First-principles data

We ran r²SCAN on CuNaO (I4/mmm) (temperature: 300, carriers: holes, doping: 19) and found that its thermoelectric power factor (PF) anisotropy ratio, best/worst axis, with hole doping optimized for the best axis (AMSET, T = 300 K) is 3.7, its figure of merit zT at 300 K and optimal hole doping, using an assumed value of κ$_{l}$ is 0.07, its hole deformation potential Ξ$_{h}$ is 0.8 eV, its ε$_{∞}$ used in AMSET is 4.3, its static permittivity entered in the AMSET transport calculation is 6.4 and its effective phonon energy for polar optical scattering is 36 meV.